First-principles data

Calculations on SnSiO4 in F-43m with DFT-PBE yield a conduction-band effective mass of 0.47 m_0.
With DFT (LDA), we obtain for monoclinic Ga5InN6 in C2/m, #12 a calculated direct band gap of 0.659 eV.
With PBE+rVV10L, we obtain for cubic La3Pb in Pm-3m, #221 a volume of 32 A^3/atom.
With PET-OMat-S (machine-learned potential), we obtain for monoclinic HfTiSi2 in P2_1/m, #11 (under biaxial strain of +2.4% in the (001) plane) a volume of 17 A^3/atom.
Calculations on a freestanding sheet of ScSbSTe2 with MACE-MPA-0 (machine-learned potential) (remark: without LO-TO splitting) yield a highest Γ-point phonon frequency of 272 cm⁻¹.
With MACE-MPA-0+D3(BJ) (machine-learned potential), we obtain for rhombohedral Mg2Zn5O7 in R3m, #160 (under biaxial strain of -0.5% in the (10-10) plane) a volume of 12 A^3/atom.
Calculations on tetragonal GaAl3N4 in P-4m2, #115 (under biaxial strain of -3.6% in the (110) plane) with DFT-PBEsol yield a total energy per atom referenced to zero strain of 26.14 meV atom⁻¹ and a mean biaxial stress (tension positive) of -11.37 GPa.
With DFT-PBE, we obtain for trigonal ZnCdTe2 in P3m1, #156 ([11-20] axis strained uniaxially by -2.25%) a lattice constant a of 4.516 Å, a unit cell dimension c of 29.97 Å, a theoretical density of 5.524 g/cc, an average nearest-neighbor distance of 2.743 Å, a shortest Zn nearest-neighbour distance of 2.677 Å and a first-shell Zn bond distance (max.) of 2.743 Å.
Calculations on orthorhombic LiPbAlBi2 in Pmmm, #47 (under biaxial strain of +2.4% in the (001) plane) with DFT-PBEsol (remark: doubtful: the k-mesh, or the interpolation on it, may be too coarse) yield a density of states within about 0.2 eV of the Fermi energy of 0.553 states/eV per atom.
Calculations on tetragonal NbO2 (niobium dioxide) in I4_1/a, #88 (under biaxial strain of +1.5% in the (001) plane) with MACE-MPA-0 (machine-learned potential) yield a volume of 12 A^3/atom.
With DFT-PBEsol, we obtain for tetragonal In2PAs in P-4m2, #115 ([001] axis strained uniaxially by +1%) a lowest Γ-point phonon frequency excluding acoustic modes (imaginary reported as negative) of 56.21 cm⁻¹.
With GFN1-xTB (tight binding), we obtain for trigonal SnSi5 in P3m1, #156 (under biaxial strain of -0.5% in the (0001) plane) a lowest Γ-point phonon frequency excluding acoustic modes (imaginary reported as negative) of 51.27 cm⁻¹.
Calculations on orthorhombic Ba2BiTaO6 in Pmm2, #25 with r2SCAN+rVV10 (remark: doubtful) yield a directionally averaged hole effective mass (harmonic mean) of 1.023 m_0.
With DFT-PBE, we obtain for PbHfO2S in P4/mmm (at 6 GPa) a lowest Γ-point phonon frequency excluding acoustic modes (imaginary reported as negative) of -167.3 cm⁻¹.
Calculations on a freestanding sheet of Ga4TeSeS2 (isotropic in-plane strain of +4%) with r2SCAN+D3(BJ) (remark: doubtful) yield an ionization potential (IP) of 6.2 eV.
Calculations on orthorhombic TiNbSi2 in Immm, #71 (under biaxial strain of +0.5% in the (001) plane) with DFT-PBEsol yield a density of states within about 0.2 eV of the Fermi energy of 0.479 states/eV per atom, a mean carrier speed at the Fermi energy of 5.445 10⁵ m/s, a total energy per atom referenced to zero strain of 0.390 meV atom⁻¹ and a mean biaxial stress (tension positive) of 0.903 GPa.
With DFT-r2SCAN, we obtain for cubic Cs4CdPb3Br12 in Im-3m, #229 (under biaxial strain of -1.2% in the (001) plane) a calculated bandgap of 1.9 eV.
Calculations on rhombohedral Nb3V3Sn2 in R32, #155 (under biaxial strain of -0.8% in the (0001) plane) with WC yield a volume of 17 A^3/atom.
Calculations on tetragonal Ru2PtNiAl4 in P4/mmm, #123 with MACE-MPA-0 (machine-learned potential) yield a bulk modulus K of 198 GPa.
Calculations on orthorhombic Pb2ZrTiO6 (PZT 50/50) in Pmm2, #25 with WC (remark: doubtful: it includes the strain energy of another functional's geometry) yield an enthalpy of formation of -2.4 eV per atom.
Calculations on Ta2Rh in I4/mcm (on the lattice of Zr2Rh) with revTPSS yield a density of states within about 0.2 eV of the Fermi energy of 1.023 states/eV per atom.
Calculations on monoclinic In2GaAlP2As2 in Pm, #6 (under biaxial strain of +3.6% in the (010) plane) with DFT-PBE yield a lattice constant a of 7.019 Å, a b of 4.033 Å, a unit cell dimension c of 7.409 Å, a theoretical density of 4.261 g/cc, an average nearest-neighbor distance of 2.509 Å and a shortest As nearest-neighbour distance of 2.507 Å.
With r2SCAN+D3(BJ), we obtain for trigonal SnPtTe4 in P3m1, #156 a theoretical density of 7.986 g/cc, an average nearest-neighbor distance of 2.823 Å, a lattice constant a of 4.081 Å, a unit cell dimension c of 11.88 Å and a mean distance d_avg of the 3 nearest atoms from the Te site of 2.829 Å.
With PET-OMat-S (machine-learned potential), we obtain for rhombohedral InGaZnO4 (IGZO) in R3m, #160 (under biaxial strain of +2.4% in the (0001) plane) a lowest Γ-point phonon frequency excluding acoustic modes (imaginary reported as negative) of 87.81 cm⁻¹.